Calculated properties

formula	space group	theory	result
YTe2	P4/nmm	r2SCAN+rVV10	share of sunlight that a flat surface absorbs 53 %; plasmonic quality −ε1/ε2 at 555 nm 0.00; reflectance at 555 nm 29 %; transmittance of daylight through a film 10 nm thick 60 %; contrast of the reflectance between polarisations at 555 nm 8 points
Nb3SiB5	P-62m	r2SCAN	share of sunlight that a flat surface absorbs 25 %; plasmonic quality −ε1/ε2 at 633 nm 0.89; reflectance at 633 nm 73 %
1T-SiTe2	-	r2SCAN+rVV10	share of sunlight that a flat surface absorbs 61 %; plasmonic quality −ε1/ε2 at 633 nm 0.00; reflectance at 633 nm 38 %
ScAu2Al	Fm-3m	r2SCAN	share of sunlight that a flat surface absorbs 36 %; plasmonic quality −ε1/ε2 at 633 nm 0.79; reflectance at 633 nm 66 %; transmittance of daylight through a film 10 nm thick 37 %; contrast of the reflectance between polarisations at 633 nm 0 points; ratio of the second-greatest to the greatest of the three principal plasma energies 1
LiGeSb	F-43m	r2SCAN	share of sunlight that a flat surface absorbs 9 %; plasmonic quality −ε1/ε2 at 300 nm 5.23; reflectance at 300 nm 87 %; transmittance of daylight through a film 10 nm thick 21 %
YPdGa2	Cmcm	r2SCAN	share of sunlight that a flat surface absorbs 44 %; plasmonic quality −ε1/ε2 at 633 nm 0.08; reflectance at 633 nm 54 %; transmittance of daylight through a film 10 nm thick 27 %; contrast of the reflectance between polarisations at 633 nm 17 points; mean ε2 of the transitions between bands from 800 to 2500 nm 27.7
LiMgGa	P3m1	r2SCAN	share of sunlight that a flat surface absorbs 33 %; plasmonic quality −ε1/ε2 at 300 nm 2.08; reflectance at 300 nm 78 %; transmittance of daylight through a film 10 nm thick 17 %
Li3Sn	P6_3/mmc	r2SCAN	share of sunlight that a flat surface absorbs 52 %; plasmonic quality −ε1/ε2 at 555 nm 0.00; reflectance at 555 nm 25 %; transmittance of daylight through a film 10 nm thick 56 %; contrast of the reflectance between polarisations at 555 nm 15 points; ratio of the second-greatest to the greatest of the three principal plasma energies 1
Li2MgIn2	R-3m	r2SCAN	share of sunlight that a flat surface absorbs 29 %; plasmonic quality −ε1/ε2 at 300 nm 2.49; reflectance at 300 nm 80 %; transmittance of daylight through a film 10 nm thick 15 %; contrast of the reflectance between polarisations at 300 nm 1 points; ratio of the second-greatest to the greatest of the three principal plasma energies 0.82
MgPdZnGe	F-43m	r2SCAN	share of sunlight that a flat surface absorbs 35 %; plasmonic quality −ε1/ε2 at 800 nm 0.00; reflectance at 800 nm 59 %; transmittance of daylight through a film 10 nm thick 12 %; contrast of the reflectance between polarisations at 800 nm 0 points
ThRu3C	Pm-3m	r2SCAN	share of sunlight that a flat surface absorbs 50 %; plasmonic quality −ε1/ε2 at 633 nm 0.00; reflectance at 633 nm 45 %; transmittance of daylight through a film 10 nm thick 27 %; contrast of the reflectance between polarisations at 633 nm 0 points; ratio of the second-greatest to the greatest of the three principal plasma energies 1
Zr2Ag2Al	I4/mmm	r2SCAN	share of sunlight that a flat surface absorbs 40 %; plasmonic quality −ε1/ε2 at 300 nm 0.20; reflectance at 300 nm 43 %; transmittance of daylight through a film 10 nm thick 25 %; contrast of the reflectance between polarisations at 300 nm 8 points; ratio of the second-greatest to the greatest of the three principal plasma energies 1
YMg2Ni	Cmcm	r2SCAN	share of sunlight that a flat surface absorbs 35 %; plasmonic quality −ε1/ε2 at 633 nm 0.25; reflectance at 633 nm 61 %; transmittance of daylight through a film 10 nm thick 21 %; contrast of the reflectance between polarisations at 633 nm 3 points; mean ε2 of the transitions between bands from 800 to 2500 nm 40.2
C40 VSi2	-	r2SCAN	share of sunlight that a flat surface absorbs 51 %; plasmonic quality −ε1/ε2 at 633 nm 0.00; reflectance at 633 nm 51 %; contrast of the reflectance between polarisations at 633 nm 6 points; ratio of the second-greatest to the greatest of the three principal plasma energies 0.67
SrSnP	P4/nmm	r2SCAN	share of sunlight that a flat surface absorbs 56 %; plasmonic quality −ε1/ε2 at 800 nm 0.00; reflectance at 800 nm 48 %; transmittance of daylight through a film 10 nm thick 43 %; contrast of the reflectance between polarisations at 800 nm 22 points; ratio of the second-greatest to the greatest of the three principal plasma energies 1
Lu2Ni4SiP3	P4mm	r2SCAN	share of sunlight that a flat surface absorbs 48 %; plasmonic quality −ε1/ε2 at 532 nm 0.00; reflectance at 532 nm 40 %; transmittance of daylight through a film 10 nm thick 35 %; contrast of the reflectance between polarisations at 532 nm 3 points
orthorhombic Ni2Ge	-	r2SCAN	share of sunlight that a flat surface absorbs 43 %; plasmonic quality −ε1/ε2 at 633 nm 0.09; reflectance at 633 nm 52 %; transmittance of daylight through a film 10 nm thick 29 %; contrast of the reflectance between polarisations at 633 nm 6 points
B2 TiRu	-	r2SCAN	share of sunlight that a flat surface absorbs 44 %; plasmonic quality −ε1/ε2 at 633 nm 0.00; reflectance at 633 nm 59 %; transmittance of daylight through a film 10 nm thick 9 %; contrast of the reflectance between polarisations at 633 nm 0 points; mean ε2 of the transitions between bands from 800 to 2500 nm 15.4
Ta2Se	P4/nmm	r2SCAN	share of sunlight that a flat surface absorbs 46 %; transmittance of daylight through a film 200 nm thick 0.0 %; reflectance at 633 nm 52 %; plasmonic quality −ε1/ε2 at 633 nm 0.11; contrast of the reflectance between polarisations at 633 nm 10 points
HfCo2Si2	I4/mmm	r2SCAN	share of sunlight that a flat surface absorbs 45 %; plasmonic quality −ε1/ε2 at 633 nm 0.00; reflectance at 633 nm 49 %; contrast of the reflectance between polarisations at 633 nm 19 points; ratio of the second-greatest to the greatest of the three principal plasma energies 0.66
YBiTe	P4/nmm	r2SCAN+rVV10	share of sunlight that a flat surface absorbs 48 %; plasmonic quality −ε1/ε2 at 633 nm 0.00; reflectance at 633 nm 33 %
NiSiTe	F-43m	r2SCAN	share of sunlight that a flat surface absorbs 35 %; plasmonic quality −ε1/ε2 at 633 nm 0.36; reflectance at 633 nm 68 %; transmittance of daylight through a film 10 nm thick 17 %; contrast of the reflectance between polarisations at 633 nm 0 points; mean ε2 of the transitions between bands from 800 to 2500 nm 71.5
BaTaTe3	P63/mmc	r2SCAN+rVV10	share of sunlight that a flat surface absorbs 63 %; plasmonic quality −ε1/ε2 at 633 nm 0.00; reflectance at 633 nm 34 %; transmittance of daylight through a film 10 nm thick 48 %; contrast of the reflectance between polarisations at 633 nm 16 points
PdPb	P6_3/mmc	r2SCAN	share of sunlight that a flat surface absorbs 25 %; plasmonic quality −ε1/ε2 at 633 nm 1.66; reflectance at 633 nm 78 %; transmittance of daylight through a film 10 nm thick 35 %